Simulation summary

An H atom (of a hydroxyl; nearest O at 1.002 and 1.64 Å; its O has Ga at 2.02 Å (which has 5 O), In at 2.18 Å (5 O)) at interstitial H (charge -1; as a hydroxyl; nearest metals Ga at 2.5 Å, In at 2.6 Å, In at 2.9 Å, Ga at 2.9 Å and In at 3.0 Å) in a-InGaZnO₄ at a low density of 5.24 g/cm³ was studied in LAK on r²SCAN geometries (remark: such values missed their lab check, which had only other elements; a learned potential made the glass; metals trap two of the electrons, and in HSE06 such forms are almost never as stable as charge +1; includes a lasting rearrangement of the glass), where its ²H NMR quadrupolar coupling parameter C_Q equals 0.187 MHz and its electric field gradient asymmetry parameter equals 0.06.